First-principles data

* C16H4F6P2Se2 [P-1]: r2SCAN+D3(BJ) energy of formation -0.30 eV/atom
* plutonium dodecaboride (PuB12) [Fm-3m], uniaxial ε_[001] = +3%, ε_⊥ = 0: DFT-r2SCAN density of states within about 0.4 eV of the Fermi level 0.166 states/eV per atom, spin polarisation near the Fermi level 25.39 %, largest spin moment on one atom 4.565 μB, energy relative to the unstrained cell 9.752 meV/atom, uniaxial stress, positive in tension 13.02 GPa